Calculated properties

| compound | space group | system | theory | remark | result |
|---|---|---|---|---|---|
| cubic AsTe | No. 225 | - | TM | - | volume 24.8 Å³ per atom |
| AgInS2 | R-3m | - | DFT-r2SCAN | - | formation energy -0.55 eV per atom |
| Cu3Au-type Ir3Ti | - | - | RPA@PBEsol | doubtful: it includes the strain energy of another functional's geometry | formation energy -0.73 eV per atom |
| ordered In0.5Ga0.5Se | - | freestanding sheet, two monolayers stacked with a 180° twist, selenium over hollow sites | DFT (LDA) | doubtful | ionization energy 5.48 eV |
| monoclinic Si4N4SO | No. 8 | - | GW (G0W0@HSE06) | - | calculated band gap 7.01 eV |
| monoclinic GaAlMgSe4 | No. 3 | 2/2 SL | DFT-HSE06 | doubtful | hole mass (harmonic mean over directions) 0.967 m_e |
| V4C2SnGe | P-6m2 | 1 + 1 superlattice | optB88-vdW | - | density of states within about 0.4 eV of the Fermi level 0.743 states/eV per atom |
| tetragonal Ag2Au8NbTa | No. 123 | 1/1 SL | TPSS | - | density of states within about 0.4 eV of the Fermi level 0.477 states/eV per atom |